crystal & symmetry & case & theory & remark & result & measured \\
\hline
lithium niobate-type zinc metagermanate (11-20) & - & film 5.0 angstroms in thickness & rigid-ion Morse (force field) & - & surface energy γ 1.8 J m⁻² & - \\
WC-type NbN & P-6m2 & (11-20) surface, 8.9 Å film & GGA-PBE & - & mean NN distance 2.159 Å; film thickness t from the outermost nuclear positions 7.215 Å; minimum interatomic distance 2.057 Å & - \\
Ti2SeS & Pmm2 & under +1.2% of biaxial strain in the (010) plane ({11-20} on the underlying hexagonal axes) & LDA & - & a-axis length 3.236 Å; cell parameter along the b axis 3.284 Å; c lattice constant 5.748 Å & - \\
orthorhombic Zn$_{2}$SrSi$_{2}$ (0 1 0) & Imm2, orthorhombic & film 6.6 angstroms in thickness & LDA & doubtful & DOS near E$_{F}$ (about ±0.2 eV) 0.481 states/eV per atom & - \\
rhombohedral SnAl$_{2}$CaO$_{6}$ & R-3, rhombohedral & - & GGA-PBEsol & - & relative permittivity ε$_{r}$ (electronic contribution, averaged over directions) 3.214; zero-frequency electronic refractive index (directional average) 1.793; signed birefringence (n$_{ε}$ − n$_{ω}$) -0.118 & - \\
orthorhombic NbTaCTe (1 0 0) & Imm2, orthorhombic & film 8.0 angstroms in thickness & GGA-PBE & - & surface energy γ 1.0 J m⁻² & - \\
Nb2AsP & Pc & (010) surface, 14.5 Å film & GGA-PBE & doubtful: the gap is so narrow that the bands may be crossed or inverted & calculated band-gap energy 0.1 eV & - \\
alpha-quartz silicon(IV) oxide & - & substitutional N impurity at the O site (NO), doped with 16.7% nitrogen & GGA-PBEsol & doubtful & max. atomic spin moment m$_{s}$ 0.514 μB & - \\
rhombohedral MoTiC$_{2}$ (11-20) & R-3m, rhombohedral & film 4.5 angstroms in thickness & LDA & - & E$_{vac}$ − E$_{F}$ 4.5 eV & - \\
tellurium-I & - & As substitutional (AsTe), site fraction 1/27 & PET-MAD-S 1.6+D3(BJ) (machine-learned potential) & - & substitution energy 0.4 eV & - \\
orthorhombic ordered Ge$_{0.5}$Si$_{0.5}$O$_{2}$ (1 1 0) & C222$_{1}$, orthorhombic & film 10.2 angstroms in thickness & vdW-DF2 & - & CBM depth below vacuum 4.9 eV & - \\
aurous bromide & - & substitutional Te impurity at the Br site (TeBr) in a sheet, doped with 25% tellurium & r²SCAN & doubtful: the cells may differ in a second way, such as a distortion that only some of them made, so their differences needn't come from the stated change & E$_{vac}$ − E$_{F}$ 5.5 eV & - \\
orthorhombic Nb$_{3}$HfN$_{4}$ (1 0 0) & Imm2, orthorhombic & film 6.0 angstroms in thickness & GGA-PBE & - & surface energy γ 2.4 J m⁻² & - \\
rhombohedral GeBi$_{2}$S$_{2}$Te$_{2}$ & R3m, rhombohedral & 2D sheet, 2 layers thick & r²SCAN+rVV10 & doubtful & calculated band-gap energy 0.4 eV & - \\
orthorhombic ordered Cd$_{0.5}$Zn$_{0.5}$S$_{0.5}$Se$_{0.5}$ (0 1 0) & Pmc2$_{1}$, orthorhombic & film 21.1 angstroms in thickness & GGA-PBEsol & - & CBM depth below vacuum 4.4 eV & - \\
hexagonal ordered Ge$_{1.5}$Si$_{1.5}$N$_{4}$ & P-6, hexagonal & neutral N monovacancy (VN) (next to 3 Ge), calculated in a cell of 28 atoms & GGA-PBEsol & - & average outward displacement of the defect's nearest neighbors -0.113 Å; maximum host-atom displacement Δr$_{max}$ 0.113 Å & - \\
cubic CoFe$_{7}$ & Im-3m, cubic & neutral Fe-on-Co antisite defect (FeCo), 32-atom cell, Fe-rich growth conditions & SevenNet-l3i5 (machine-learned potential) & - & defect formation energy 0.1 eV & - \\
tetragonal Au$_{2}$AgNaF$_{8}$ & I422, tetragonal & - & LDA & doubtful: it includes the strain energy of another functional's geometry & enthalpy of mixing ΔH$_{mix}$ from the I4/mcm end members AgAuF$_{4}$ and NaAuF$_{4}$ 1.427 meV per atom & - \\
tetragonal zinc monoselenide & P4/nmm, tetragonal & 2D sheet, 4 layers thick & PBE+D3 & - & ionization energy 5.7 eV & ZnSe (phase not stated): ionisation energy = 6.82 eV (photothreshold) \\
Sc3Al2N5 & C2/m & (100) surface, 13.9 Å film & GGA-PBE & - & surface energy γ 1.7 J m⁻² & - \\
monoclinic Cu$_{2}$Na$_{2}$TeO$_{6}$ & C2/m, monoclinic & - & r²SCAN & - & max. atomic spin moment m$_{s}$ 0.650 μB & - \\
trigonal WNbSSe$_{3}$ & P3m1, trigonal & - & GGA-PBE & - & DOS near E$_{F}$ (about ±0.4 eV) 0.389 states/eV per atom & - \\
Ag3Sb & Pmmn & (100) surface, 12.0 Å film & PBE+D3(BJ) & - & calculated band-gap energy 0.0 eV & bulk Ag3Sb (phase not stated): band gap = 0 eV (metallic, no gap) \\
TiCo & - & (110)-oriented film, thickness ≈ 8 Å, Mn substituted for the outermost Ti & GGA-PBEsol & - & magnetic moment per atom 1.1 μ_B/atom & - \\
monoclinic Sc$_{2}$GeSiO$_{7}$ & Cm, monoclinic & substitutional N impurity at the O site (NO) (site 3 of 5), doped with 4.76% nitrogen & GGA-PBEsol & - & total spin magnetic moment of the cell 1 μB; max. atomic spin moment m$_{s}$ 0.495 μB & - \\
PtAuSn6Ge2 & P1 & - & PET-OMat-S (machine-learned potential) & - & bulk modulus K 55 GPa & - \\
monoclinic ordered Hf$_{0.5}$Zr$_{0.5}$Se$_{1.5}$Te$_{0.5}$ & P2$_{1}$/m, monoclinic & 2D sheet, 2 layers thick & optB88-vdW & - & E$_{vac}$ − E$_{F}$ 5.3 eV & - \\
ferroelectric LiNbO3 & R3c & (11-20) surface, 10.4 Å film & HSE06@PBE & - & CBM depth below vacuum 2.8 eV & LiNbO3 (R3c): electron affinity = 1.5 eV \\
GaAl4As5 & Imm2 & (100) surface, 8.1 Å film & HSE06@PBE & - & CBM depth below vacuum 3.8 eV & - \\
K3Cl2Br & P-6m2 & neutral Br interstitial, 24-atom cell & PBE+D3(BJ) & doubtful & total spin magnetic moment of the cell 0.333 μB; max. atomic spin moment m$_{s}$ 0.109 μB & - \\
orthorhombic Al$_{3}$Ni$_{2}$Ru & Cmmm, orthorhombic & - & r²SCAN & - & DOS near E$_{F}$ (about ±0.2 eV) 0.443 states/eV per atom & - \\
diamond cubic elemental silicon (0 0 1) & - & 5.4 Å slab, dangling bonds saturated with H & GGA-PBE & doubtful: it includes the strain energy of another functional's geometry & surface energy referenced to the bulk and molecular H$_{2}$ 0.496 J m⁻² & - \\